- B1 HfN, external pressure of 2 GPa: PBEsol lattice constant a 4.487 Å, density 14.15 g/cm³, mean distance to the nearest neighbour 2.243 Å, shortest distance from Hf to its first shell of neighbours 2.243 Å, longest distance from Hf to its first shell of neighbours 2.243 Å, change in volume -0.676 %; vs measured: HfN (cubic, Fm-3m) at ambient pressure: a = 4.51 Å (powder), density = 13.8 g/cm³ (298 K)